| formula | system | method | remark | result |
|---|---|---|---|---|
| amorphous Ga$_{2}$O$_{3}$ (a-Ga$_{2}$O$_{3}$) | O atom (neighbours Ga at 1.84 Å (which has 4 O), Ga at 1.89 Å (4 O), Ga at 1.93 Å (4 O)), undefected host, quenched structure no. 7, broadening width 1 eV, energies corrected to reproduce the experimental peak in ZnO | r²SCAN with a full core hole | not checked against measurements; a learned potential made the glass | O K-edge XANES peak height (absolute cross section, peak 1 of 2) 1.07 Mb; peak absorption cross section at the oxygen K edge (2nd peak out of 2) 1.08 Mb |
| amorphous gallium-zinc oxide (1:5 Ga:Zn) | O atom (neighbours Zn at 1.91 Å (which has 4 O), Zn at 1.98 Å (4 O), Zn at 1.98 Å (4 O), Zn at 2.04 Å (4 O)), undefected host, quenched structure no. 4, broadening width 1 eV, energies corrected to reproduce the experimental peak in ZnO | r²SCAN with a full core hole | not checked against measurements; a learned potential made the glass | O K-edge XANES peak height (absolute cross section, peak 1 of 3) 0.90 Mb; peak absorption cross section at the oxygen K edge (2nd peak out of 3) 0.96 Mb; absolute height of the 3rd of 3 oxygen K-edge absorption peaks 0.43 Mb |
| amorphous indium-zinc oxide (2:1 In:Zn) | O atom (neighbours In at 2.09 Å (which has 5 O), In at 2.13 Å (6 O), In at 2.22 Å (6 O), In at 2.23 Å (6 O)), undefected host, quenched structure no. 2, broadening width 1 eV, energies corrected to reproduce the experimental peak in ZnO | r²SCAN with a full core hole | not checked against measurements; a learned potential made the glass | O K-edge XANES peak height (absolute cross section, peak 1 of 2) 1.35 Mb; peak absorption cross section at the oxygen K edge (2nd peak out of 2) 0.82 Mb |
| amorphous indium-gallium oxide (1:2 In:Ga) | O atom (neighbours Ga at 1.80 Å (which has 5 O), Ga at 1.89 Å (6 O), In at 2.14 Å (6 O)), undefected host, quenched structure no. 2, broadening width 1 eV, energies corrected to reproduce the experimental peak in ZnO | r²SCAN with half a core hole | not checked against measurements; a learned potential made the glass | O K-edge XANES peak height (absolute cross section, peak 1 of 2) 1.04 Mb; peak absorption cross section at the oxygen K edge (2nd peak out of 2) 0.90 Mb |
| low-density a-InGaZnO$_{4}$ model with ρ = 5.24 g·cm⁻³ | O atom (neighbours Ga at 1.86 Å (which has 3 O), Zn at 1.99 Å (4 O), In at 2.09 Å (5 O); 2.78 Å from the defect) at an O vacancy (charge 0; the missing O was bonded to 2 Ga and 1 Zn; nearest metals Ga at 1.3 Å, Ga at 1.5 Å, Zn at 3.1 Å, Ga at 3.9 Å and In at 3.9 Å), broadening of 1 eV, energy axis shifted so the ZnO peak matches experiment | LAK with a full core hole on r²SCAN geometries | not checked against measurements; a learned potential made the glass | O K-edge XANES peak height (absolute cross section, peak 1 of 2) 1.03 Mb; peak absorption cross section at the oxygen K edge (2nd peak out of 2) 0.64 Mb |
| a-In–Ga–Zn–O with cation ratio In:Ga:Zn = 4:1:1 | mean spectrum of 56 random O atoms, non-defective, convolved with a 1 eV broadening function, energies calibrated using the peak observed for ZnO | r²SCAN with half a core hole | not checked against measurements; a learned potential made the glass | O K-edge XANES peak height (absolute cross section, peak 1 of 2) 0.92 Mb; peak absorption cross section at the oxygen K edge (2nd peak out of 2) 0.90 Mb |
| a-In–Ga–Zn–O with cation ratio In:Ga:Zn = 2:2:1 | O atom (of a hydroxyl; neighbours Zn at 2.02 Å (which has 4 O), In at 2.12 Å (5 O); H at 0.978 Å; 0.98 Å from the defect) at interstitial H (charge +1; as a hydroxyl; nearest metals Zn at 2.4 Å, In at 2.4 Å, Zn at 2.6 Å, Ga at 2.7 Å and Zn at 2.9 Å), broadening of 1 eV, energy axis shifted so the ZnO peak matches experiment | r²SCAN with a full core hole | not checked against measurements; a learned potential made the glass | O K-edge XANES peak height (absolute cross section, peak 1 of 2) 1.28 Mb; peak absorption cross section at the oxygen K edge (2nd peak out of 2) 0.45 Mb |
| a-In–Ga–Zn–O with cation ratio In:Ga:Zn = 3:2:1 | O atom (neighbours Ga at 1.84 Å (which has 4 O), Zn at 1.96 Å (4 O), In at 2.04 Å (4 O); 2.72 Å from the defect) at an O vacancy (charge +2; the missing O was bonded to 2 In and 1 Zn; nearest metals In at 2.3 Å, In at 2.6 Å, Zn at 2.8 Å, Ga at 2.9 Å and Ga at 3.4 Å), broadening of 1 eV, energy axis shifted so the ZnO peak matches experiment | r²SCAN with half a core hole | not checked against measurements; a learned potential made the glass | O K-edge XANES peak height (absolute cross section, peak 1 of 3) 1.11 Mb; peak absorption cross section at the oxygen K edge (2nd peak out of 3) 1.20 Mb; absolute height of the 3rd of 3 oxygen K-edge absorption peaks 0.55 Mb |